Computed values

r2SCAN meta-GGA predicts that a neutral iridium vacancy defect (VIr) (12-fold site) in Ir5Y2P2 in P4/mmm, No. 123 (36-atom host supercell) has a density of states N(E) averaged over approximately EF ± 0.4 eV of 0.352 states/eV per atom.

DFT (PBEsol) gives a (101)-oriented Cu2PSe4 surface in I-42m, No. 121 (slab thickness = 9.7 Å) a work function of 5.29 eV.

PBEsol+SOC predicts that K substituting for Bi in rhombohedral BiFeO3 in R3c (1 in 8) has a net magnetic moment of the simulation cell (spin only) of 2.002 μ_B, a largest single-site spin moment (m_max) of 3.600 μ_B and a largest orbital moment magnitude on any atom of 0.026 μ_B.

DFT (PBEsol) predicts that a tin-on-magnesium substitution (SnMg) in Pt9YMg2 in P4/mmm, No. 123 (1 of 4 replaced) has a density of states N(E) averaged over approximately EF ± 0.4 eV of 0.682 states/eV per atom.

r2SCAN+D3(BJ)-ATM predicts that In substituting for Sn (site 3 of 3) in TiSn3S6Se2 in P3m1 (1 in 12) (remark: doubtful: the moment doesn't fit the electron count, so bands are partly filled on this k-mesh) has a net magnetic moment of the simulation cell (spin only) of 0.778 μ_B and a largest single-site spin moment (m_max) of 0.183 μ_B.

PET-OMat-S (machine-learned potential) predicts that ordered Hf0.5Zr0.5NbSn in I4mm, No. 107 has a bulk modulus B of 123 GPa.

DFT-LDA gives B20 nickel monosilicide a density of states N(E) averaged over approximately EF ± 0.4 eV of 0.364 states/eV per atom.

HSE06 hybrid DFT gives an indium-on-zinc substitution (InZn) in Ga2Zn3Se6 in R3, No. 146 (1 of 9 replaced) a calculated widest DOS gap near the Fermi level EF of 1.834 eV and a calculated occupied-unoccupied gap of 0.000 eV.

r2SCAN meta-GGA gives Ru4TiSi3 in Pmmm, No. 47 a length of lattice vector a of 2.971 Å, a cell length b of 4.165 Å, a cell parameter along the c axis of 8.309 Å, a crystallographic density Dx of 8.664 g/cm^3, a nearest-neighbor distance averaged over all atoms of 2.533 Å and a mean separation ⟨d⟩ between silicon and its 8 closest neighbors of 2.547 Å.

HSE06 hybrid DFT predicts that a (110)-oriented NiZrHf2 surface in P4/mmm, No. 123 (slab thickness = 8.9 Å) (remark: doubtful: it includes the strain energy of another functional's geometry) has a specific surface energy of 1.64 J m-2.

DFT (PBEsol) gives the (0001) surface of AgCu2 in P3112 (13.0 Å film) (remark: doubtful) a work function of 4.78 eV.

rVV10 predicts that a free-standing 2D crystal of PtSnTiS6 in Cm, No. 8 (1-layer slab) has a cleavage energy Ecl of 0.40 J m-2.